We ran LDA on ZnSiPAs (space group R3m, no. 160) and found that its average DOS within approximately ±0.4 eV of the Fermi level is 0.262 states/eV per atom.
When ZrTaNb2N4 (space group P3m1) (under -2.4% of biaxial strain in the (0001) plane) is calculated with LAK, the average DOS within approximately ±0.4 eV of the Fermi level is 0.225 states/eV per atom.